Calculations on Ba3PtAu2 (space group Cmmm) with r2SCAN yield a principal EFG component Vzz at the Pt site of -0.80 ×10²¹ V/m² and an EFG asymmetry parameter η at the Pt site of 0.92.
Calculations on IrAg2Ga8 (space group C2/m) with r2SCAN yield a principal EFG component Vzz at the Ir site of -9.61 ×10²¹ V/m², an EFG asymmetry parameter η at the Ir site of 0.31, a size of the Ir NMR quadrupolar coupling CQ of 190 MHz and a highest-frequency Ir NQR line of 96.3 MHz.
Calculations on moganite-type AlPO4 (at 300 K) with r2SCAN yield a four-phonon scattering as a percentage of all scattering of heat-carrying phonons of 6 and an off-diagonal contribution to lattice thermal conductivity in percent of 11.
With r2SCAN with spin–orbit coupling, we obtain for CuZrVS4 (space group Imma) a magnetic anisotropy constant K of 0.021 MJ/m³ and a MCA energy of 0.017 meV per magnetic atom.
Calculations on MnCuP (space group Pnma) with r2SCAN with spin–orbit coupling yield a magnetic anisotropy constant K of 0.25 MJ/m³ and a MCA energy of 0.063 meV per magnetic atom.
With r2SCAN, we obtain for Ir-193 Mossbauer data on Sr2IrCuC (space group P4/mmm) a quadrupole splitting ΔEQ of Ir of -14.19 mm/s, a principal EFG component Vzz at the Ir site of -92.0 ×10²¹ V/m² and an EFG asymmetry parameter η at the Ir site of 0.00.
Calculations on EuTiO3 (space group Pm-3m) with r2SCAN+U yield a Weiss temperature of 12 K. When it is measured, the Curie-Weiss temperature is 3.8 K (perovskite).
With r2SCAN with spin–orbit coupling, we obtain for La12Co6Al (space group Im-3) a La orbital moment for magnetization along the c axis of -0.012 Bohr magnetons, an orbital moment per La atom (M ∥ a) of -0.007 Bohr magnetons and an orbital moment per Co atom (M ∥ a) of 0.045 Bohr magnetons.